- In-Ga-O in the amorphous phase (In:Ga at. ratio 1:2), O atom (bonded to 1 In and 2 Ga at 1.84 to 2.16 Å) (the higher in coupling of 2 such), defect-free, quenched sample 5: r²SCAN with semicore states (remark: such values missed their lab check; a learned potential made the glass) oxygen-17 quadrupolar coupling C_Q 6.07 MHz
- In-Ga-O in the amorphous phase (In:Ga at. ratio 2:1), O atom (bonded to 1 In and 2 Ga; 3.82 Å from the defect) at an O vacancy (charge 0; the missing O was bonded to 1 In and 2 Ga; nearest metals Ga at 1.5 Å, In at 2.1 Å, Ga at 2.1 Å, In at 3.0 Å and In at 3.5 Å): DFT-r2SCAN (remark: such values missed their lab check; a learned potential made the glass) oxygen-17 quadrupolar coupling C_Q 5.98 MHz, electric-field-gradient (EFG) asymmetry η 0.45
- Ga-Zn-O in the amorphous phase (Ga:Zn at. ratio 5:1), O atom (bonded to 3 Ga at 1.80 to 2.13 Å), defect-free, quenched sample 8: r²SCAN with semicore states (remark: such values missed their lab check; a learned potential made the glass) oxygen-17 quadrupolar coupling C_Q 5.41 MHz
- amorphous In-Ga-Zn oxide (In:Ga:Zn = 1:1:2), O atom (bonded to 1 In and 2 Ga; 2.34 Å from the defect) at interstitial H (charge -1; as H on metal; nearest metals Ga at 1.7 Å, In at 1.9 Å, Zn at 2.8 Å, Zn at 2.9 Å and Zn at 3.2 Å): DFT-r2SCAN (remark: such values missed their lab check; a learned potential made the glass; usually not the lowest form at this charge) oxygen-17 quadrupolar coupling C_Q 5.82 MHz, electric-field-gradient (EFG) asymmetry η 0.21
- amorphous mixed oxide of indium, gallium and zinc in the atomic proportions 1:4:1, O atom (bonded to 1 In, 1 Ga and 1 Zn at 1.83 to 2.06 Å), defect-free, quenched sample 3: LAK on r²SCAN geometries (remark: such values missed their lab check; a learned potential made the glass) oxygen-17 quadrupolar coupling C_Q 4.94 MHz
- amorphous mixed oxide of indium, gallium and zinc in the atomic proportions 1:2:1, O atom (bonded to 2 In and 1 Ga at 1.85 to 2.11 Å), defect-free, quenched sample 6: r²SCAN with semicore states (remark: such values missed their lab check; a learned potential made the glass) oxygen-17 quadrupolar coupling C_Q 3.65 MHz
- In-Zn-O in the amorphous phase (In:Zn at. ratio 2:1), O atom (bonded to 3 In; 3.50 Å from the defect) at an O vacancy with one H 4.4 Å away (charge -1; as H on metal; the missing O was bonded to 2 In and 2 Zn; the metals nearest to the vacant site are In at 1.8 Å, In at 2.0 Å, Zn at 2.2 Å, Zn at 3.2 Å and In at 3.5 Å): LAK on r²SCAN geometries (remark: such values missed their lab check; a learned potential made the glass; the structure isn't a minimum in HSE06; it may ionize in a larger cell; metals trap two of the electrons, and in HSE06 such forms are almost never as stable as charge +1) oxygen-17 quadrupolar coupling C_Q 4.66 MHz
- In-Zn-O in the amorphous phase (In:Zn at. ratio 1:5), O atom (bonded to 2 In and 2 Zn at 1.94 to 2.17 Å), defect-free, quenched sample 4: r²SCAN with semicore states (remark: such values missed their lab check; a learned potential made the glass) oxygen-17 quadrupolar coupling C_Q -1.12 MHz
- amorphous In-Ga-Zn oxide (In:Ga:Zn = 3:1:2), O atom (bonded to 2 In, 1 Ga and 1 Zn; 2.30 Å from the defect) at interstitial H (charge -1; as a hydroxyl; nearest metals Ga at 2.3 Å, In at 2.6 Å, In at 2.8 Å, In at 2.8 Å and Ga at 3.0 Å): DFT-r2SCAN (remark: such values missed their lab check; a learned potential made the glass; it may ionize in a larger cell; metals trap two of the electrons, and in HSE06 such forms are almost never as stable as charge +1) oxygen-17 quadrupolar coupling C_Q 2.54 MHz, electric-field-gradient (EFG) asymmetry η 0.42
- amorphous mixed oxide of indium, gallium and zinc in the atomic proportions 5:1:3, O atom (bonded to 2 In and 2 Zn; 3.69 Å from the defect) at an O vacancy (charge 0; the missing O was bonded to 2 In and 2 Zn; nearest metals Zn at 1.6 Å, Zn at 1.7 Å, In at 2.0 Å, In at 2.3 Å and Ga at 3.3 Å): HSE06 on r²SCAN geometries (remark: such values missed their lab check; a learned potential made the glass; the structure isn't a minimum in HSE06; the sign means little, as η is near 1) oxygen-17 quadrupolar coupling C_Q -1.30 MHz
- amorphous mixed oxide of indium, gallium and zinc in the atomic proportions 2:3:1, O atom (bonded to 1 In and 2 Ga; 2.71 Å from the defect) at an O vacancy with one H 3.0 Å away (charge -1; as H on metal; the missing O was bonded to 2 Ga and 1 Zn; the metals nearest to the vacant site are Zn at 1.8 Å, In at 2.0 Å, In at 2.5 Å, Ga at 3.3 Å and Ga at 3.5 Å): LAK on r²SCAN geometries (remark: such values missed their lab check; a learned potential made the glass; metals trap two of the electrons, and in HSE06 such forms are almost never as stable as charge +1; includes a lasting rearrangement of the glass) oxygen-17 quadrupolar coupling C_Q 4.26 MHz
- am-Ga<sub>2</sub>O<sub>3</sub>, O atom (bonded to 3 Ga at 1.84 to 1.99 Å) (the higher in coupling of 2 such), defect-free, quenched sample 8: LAK on r²SCAN geometries (remark: such values missed their lab check; a learned potential made the glass) oxygen-17 quadrupolar coupling C_Q 5.50 MHz
- In-Zn-O in the amorphous phase (In:Zn at. ratio 1:2), O atom (bonded to 3 In and 1 Zn; 2.76 Å from the defect) at interstitial H (charge -1; as H on metal; nearest metals Zn at 1.6 Å, Zn at 1.8 Å, Zn at 2.5 Å, In at 2.9 Å and Zn at 3.3 Å): LAK on r²SCAN geometries (remark: such values missed their lab check; a learned potential made the glass; usually not the lowest form at this charge) oxygen-17 quadrupolar coupling C_Q -2.08 MHz
- In-Ga-O in the amorphous phase (In:Ga at. ratio 1:5), O atom (bonded to 1 In and 2 Ga; to 2 Ga without the defect; 3.34 Å from the defect) at interstitial H (charge -1; as a hydroxyl; nearest metals Ga at 2.4 Å, In at 2.6 Å, Ga at 2.6 Å, Ga at 2.9 Å and In at 3.2 Å): DFT-r2SCAN (remark: such values missed their lab check; a learned potential made the glass; metals trap two of the electrons, and in HSE06 such forms are almost never as stable as charge +1; includes a lasting rearrangement of the glass; the sign means little, as η is near 1) oxygen-17 quadrupolar coupling C_Q 3.64 MHz, electric-field-gradient (EFG) asymmetry η 0.98
- low-density a-InGaZnO<sub>4</sub> (ρ = 5.24 g/cm³), O atom (bonded to 2 In and 1 Ga; 3.97 Å from the defect) at an O vacancy holding two H (charge 0; as two H on metals; the missing O was bonded to 1 In, 1 Ga and 1 Zn; nearest metals Ga at 1.7 Å, Zn at 2.0 Å, In at 2.6 Å, Zn at 3.0 Å and In at 3.6 Å): DFT-r2SCAN (remark: such values missed their lab check; a learned potential made the glass; includes a lasting rearrangement of the glass) oxygen-17 quadrupolar coupling C_Q 6.02 MHz, electric-field-gradient (EFG) asymmetry η 0.82
- Ga-Zn-O in the amorphous phase (Ga:Zn at. ratio 1:1), O atom (bonded to 2 Ga at 1.77 to 1.78 Å), defect-free, quenched sample 8: LAK on r²SCAN geometries (remark: such values missed their lab check; a learned potential made the glass) oxygen-17 quadrupolar coupling C_Q -5.78 MHz
- amorphous mixed oxide of indium, gallium and zinc in the atomic proportions 1:3:2, O atom (bonded to 1 In, 1 Ga and 2 Zn; 2.77 Å from the defect) at an O vacancy holding one H (charge +1; as H on metal; the missing O was bonded to 3 Ga; nearest metals Ga at 1.8 Å, Ga at 1.8 Å, Ga at 3.3 Å, Ga at 3.4 Å and Ga at 3.4 Å): DFT-r2SCAN (remark: such values missed their lab check; a learned potential made the glass; the sign means little, as η is near 1) oxygen-17 quadrupolar coupling C_Q -2.29 MHz, electric-field-gradient (EFG) asymmetry η 0.90
- Ga-Zn-O in the amorphous phase (Ga:Zn at. ratio 2:1), O atom (bonded to 3 Ga; 3.61 Å from the defect) at interstitial H (charge -1; as a hydroxyl; nearest metals Ga at 2.4 Å, Zn at 2.5 Å, Zn at 2.6 Å, Zn at 2.6 Å and Ga at 2.7 Å): HSE06 on r²SCAN geometries (remark: such values missed their lab check; a learned potential made the glass; metals trap two of the electrons; includes a lasting rearrangement of the glass) oxygen-17 quadrupolar coupling C_Q 6.35 MHz
- amorphous In-Ga oxide (In:Ga = 1:1), O atom (bonded to 1 In and 2 Ga; 3.67 Å from the defect) at an O vacancy with one H 2.6 Å away (charge -1; as H on metal; the missing O was bonded to 2 In and 1 Ga; the metals nearest to the vacant site are Ga at 1.6 Å, In at 1.9 Å, In at 2.0 Å, Ga at 3.6 Å and In at 3.7 Å): LAK on r²SCAN geometries (remark: such values missed their lab check; a learned potential made the glass; metals trap two of the electrons, and in HSE06 such forms are almost never as stable as charge +1) oxygen-17 quadrupolar coupling C_Q 4.92 MHz
- amorphous mixed oxide of indium, gallium and zinc in the atomic proportions 10:1:1, O atom (bonded to 3 In and 1 Ga; 2.62 Å from the defect) at an O vacancy holding two H (charge 0; as two H on metals; the missing O was bonded to 3 In and 1 Ga; nearest metals Ga at 1.8 Å, In at 2.3 Å, In at 2.4 Å, In at 2.5 Å and In at 3.6 Å): HSE06 on r²SCAN geometries (remark: such values missed their lab check; a learned potential made the glass; includes a lasting rearrangement of the glass) oxygen-17 quadrupolar coupling C_Q -1.79 MHz
- amorphous mixed oxide of indium, gallium and zinc in the atomic proportions 3:1:1, O atom (bonded to 2 In, 1 Ga and 1 Zn; 2.62 Å from the defect) at interstitial H (charge -1; as H on metal; nearest metals Ga at 1.8 Å, In at 1.9 Å, Zn at 3.0 Å, In at 3.4 Å and In at 3.4 Å): HSE06 on r²SCAN geometries (remark: such values missed their lab check; a learned potential made the glass; usually not the lowest form at this charge) oxygen-17 quadrupolar coupling C_Q 2.28 MHz
- amorphous mixed oxide of indium, gallium and zinc in the atomic proportions 3:2:1, O atom (bonded to 1 In, 1 Ga and 2 Zn; 3.88 Å from the defect) at interstitial H (charge +1; as a hydroxyl; nearest metals In at 2.5 Å, Zn at 2.5 Å, Zn at 2.8 Å, In at 2.9 Å and In at 3.0 Å): DFT-r2SCAN (remark: such values missed their lab check; a learned potential made the glass) oxygen-17 quadrupolar coupling C_Q -3.52 MHz, electric-field-gradient (EFG) asymmetry η 0.33
- amorphous In-Ga oxide (In:Ga = 3:1), O atom (bonded to 3 In and 1 Ga; 3.11 Å from the defect) at interstitial H (charge -1; as a hydroxyl; nearest metals Ga at 2.3 Å, Ga at 2.4 Å, In at 2.8 Å, In at 3.0 Å and In at 3.1 Å): DFT-r2SCAN (remark: such values missed their lab check; a learned potential made the glass; it may ionize in a larger cell; metals trap two of the electrons, and in HSE06 such forms are almost never as stable as charge +1) oxygen-17 quadrupolar coupling C_Q 2.21 MHz, electric-field-gradient (EFG) asymmetry η 0.59
- amorphous mixed oxide of indium, gallium and zinc in the atomic proportions 2:1:3, O atom (bonded to 1 In and 2 Ga; 3.04 Å from the defect) at interstitial H (charge -1; as a hydroxyl; nearest metals Zn at 2.3 Å, In at 2.5 Å, Zn at 2.6 Å, In at 2.8 Å and In at 2.8 Å): LAK on r²SCAN geometries (remark: such values missed their lab check; a learned potential made the glass; it may ionize in a larger cell; metals trap two of the electrons, and in HSE06 such forms are almost never as stable as charge +1) oxygen-17 quadrupolar coupling C_Q 4.53 MHz
- amorphous mixed oxide of indium, gallium and zinc in the atomic proportions 1:3:6, O atom (bonded to 1 Ga and 2 Zn; 3.33 Å from the defect) at an O vacancy (charge 0; the missing O was bonded to 1 Ga and 3 Zn; nearest metals Ga at 1.6 Å, Zn at 1.7 Å, Zn at 1.8 Å, Zn at 2.7 Å and Zn at 3.0 Å): HSE06 on r²SCAN geometries (remark: such values missed their lab check; a learned potential made the glass) oxygen-17 quadrupolar coupling C_Q 5.39 MHz
- Ga-Zn-O in the amorphous phase (Ga:Zn at. ratio 1:2), O atom (bonded to 1 Ga and 3 Zn; 2.64 Å from the defect) at interstitial H (charge +1; as a hydroxyl; nearest metals Ga at 2.2 Å, Ga at 2.4 Å, Zn at 2.5 Å, Zn at 2.7 Å and Zn at 2.9 Å): HSE06 on r²SCAN geometries (remark: such values missed their lab check; a learned potential made the glass) oxygen-17 quadrupolar coupling C_Q -3.27 MHz
- amorphous mixed oxide of indium, gallium and zinc in the atomic proportions 2:1:2, O atom (bonded to 2 In and 2 Zn; 3.40 Å from the defect) at an O vacancy holding two H (charge +2; as one H on metal and a hydroxyl; the missing O was bonded to 3 In and 1 Zn; nearest metals Zn at 1.9 Å, In at 2.1 Å, In at 2.2 Å, Ga at 3.7 Å and In at 3.8 Å): LAK on r²SCAN geometries (remark: such values missed their lab check; a learned potential made the glass) oxygen-17 quadrupolar coupling C_Q 1.09 MHz